Q: What does HSE06 give for MoW2Ta3 (Pm)?
A: The DOS within ~0.4 eV of E_F is 0.637 states/eV per atom.

Task: estimate the MS-PBEl result for the point defect In_Sb in VZr6Sb2 (P31m) (1/6 substitution).
Answer: DOS within ~0.4 eV of E_F 0.891 states/eV per atom

Q: What does PBEsol give for a substitutional vanadium impurity at the Ta site in TaTi2ZrN4 (P2/m) (1/4 substitution)?
A: The DOS within ~0.4 eV of E_F is 0.422 states/eV per atom and the largest local magnetic moment (spin contribution) is 0.000 Bohr magnetons.

Task: estimate the HISS result for the point defect Ta_Sc in Pd8Sc2Te (P4/mmm) (1/6 substitution).
Answer: DOS within ~0.4 eV of E_F 0.196 states/eV per atom

Task: estimate the r2SCAN+SOC result for the point defect Hf_La[0] in Ir2Hf2La (I4/mmm) (supercell size: 25 atoms).
Answer: DOS within ~0.4 eV of E_F 0.766 states/eV per atom

Task: estimate the HSE06 result for a neutral Pd-on-Cu antisite (site 6 of 7) in Pd3Cu13 (Amm2) (32-atom cell).
Answer: DOS within ~0.4 eV of E_F 0.235 states/eV per atom

Task: estimate the optB88-vdW result for the point defect Mg_Au in α-AuTi (1/16 substitution).
Answer: DOS within ~0.4 eV of E_F 0.632 states/eV per atom

Q: What does LDA give for Ta2Zr2Se7S (P3m1) (pair in the far arrangement)?
A: The DOS within ~0.4 eV of E_F is 0.384 states/eV per atom.